Simulation summary

## 4H polytype of SiC (P6₃mc) with lead substituted for 2.78% of its silicon atoms (1.3×10²¹ dopants per cm³), periodic neutral doping, h-site next to 4 C atoms, host r2SCAN lattice, site symmetry 3m
r2SCAN results
remark: not checked against measurements; another form is close in energy, and other methods may prefer it
lattice strain parallel to c on releasing the cell constraint: 0.573 %
lattice strain perpendicular to the c axis upon cell relaxation: 0.572 %
dopant-induced linear strain normalized to dopant density: 4.26 Å³
computed band gap change due to dopant-induced lattice strain alone: 0.001 eV